Simulation summary

According to DFT (PBEsol), LiYPo2 (R-3m) has a hole mass (harmonic mean over directions) of 0.272 m_e.

According to SCC-DFTB+LJ (tight binding), C18H12N4 (P-1) (at 0.5 GPa) (remark: doubtful) has a hole mass (harmonic mean over directions) of 3.225 m_e.

At the HSE06+D3(BJ) level, C14H14N4O6 (P-1) (at 4.5 GPa) (remark: doubtful) shows a hole mass (harmonic mean over directions) of 6.721 m_e.

According to r2SCAN+D3(BJ), C46H54Si2 (P-1) (at 2 GPa) has a hole mass (harmonic mean over directions) of 2.015 m_e.

At the SCAN level, K3SbO4 (P-43n) (-4.5% biaxial strain in the (001) plane, other dimensions held) (remark: doubtful) shows a hole mass (harmonic mean over directions) of 4.731 m_e.

At the HISS level, CO2 (Pbcn) (at 1 GPa) (remark: doubtful) shows a hole mass (harmonic mean over directions) of 2.755 m_e.

According to DFT (PBEsol), GaAl5SbAs5 (Pmm2) (+4.5% shear strain between [100] and [010]) has a hole mass (harmonic mean over directions) of 0.206 m_e, an energy relative to the unstrained cell of 3.979 meV/atom and a shear stress of 1.187 GPa.

At the optPBE-vdW level, HfGeO4 (Cm) (remark: doubtful) shows a hole mass (harmonic mean over directions) of 7.287 m_e.

According to DFT (PBEsol), Tl2SnSeTe (P2_1/m) has a hole mass (harmonic mean over directions) of 0.123 m_e and a median energy of the optical transitions of 2.037 eV.

According to rVV10, C7H6FN3O4S2 (P1) (+2.4% biaxial strain in the (001) plane, other dimensions held) (remark: doubtful) has a hole mass (harmonic mean over directions) of 4.926 m_e.

At the HSE06 hybrid DFT level, YAB (YAl3B4O12) (at 16 GPa) (remark: doubtful) shows a hole mass (harmonic mean over directions) of 5.610 m_e.

According to r2SCAN+D4, C4H10N12O8 (C2/c) (remark: doubtful: the k-points may have missed a band edge, or a crossing of bands) has a hole mass (harmonic mean over directions) of 2.447 m_e.

At the r2SCAN+rVV10 level, W2S3Se (Cm) (-1.2% biaxial strain in the (100) plane) shows a hole mass (harmonic mean over directions) of 0.746 m_e.

According to r2SCAN meta-GGA, BaAgCuSe2 (Cmme) has a hole mass (harmonic mean over directions) of 0.577 m_e.

At the DFT (PBEsol) level, MgCuAgI4 (Aem2) shows a hole mass (harmonic mean over directions) of 0.751 m_e and an energy relative to the I-4 order of 1.937 meV/atom.

According to SCAN, Pb2HgSnS4 (R-3m) has a hole mass (harmonic mean over directions) of 0.480 m_e.

According to DFT (PBEsol), Zn5SeTe4 (Cm) has a hole mass (harmonic mean over directions) of 0.194 m_e.

At the r2SCAN meta-GGA level, Mg2GeSn3O6 (Cm) (on the lattice of Mg2CdSn3O6) shows a hole mass (harmonic mean over directions) of 2.542 m_e.

At the rVV10 level, C10H8As3O6Nb (C2) (remark: doubtful) shows a hole mass (harmonic mean over directions) of 5.829 m_e.

According to TASK, AlBN2 (R3m) (on the lattice of GaBN2) (remark: doubtful) has a hole mass (harmonic mean over directions) of 0.623 m_e.

According to DFT (PBEsol), Cs2GeCl5Br (I4mm) (+1.5% uniaxial strain along [001]) has a hole mass (harmonic mean over directions) of 1.355 m_e, an energy relative to the unstrained cell of 0.040 meV/atom and a uniaxial stress, positive in tension of 0.184 GPa.

At the LMBJ level, InAlS2Se (Cmc2_1) (+1.5% biaxial strain in the (010) plane) shows a hole mass (harmonic mean over directions) of 1.054 m_e.

According to WC, Cd3Zn2Te5 (R3m) has a hole mass (harmonic mean over directions) of 0.178 m_e.

According to PBEsol+D3, Ga2AlSb3 (Cm) (remark: doubtful: the gap is so narrow that the bands may be inverted) has a hole mass (harmonic mean over directions) of 0.051 m_e.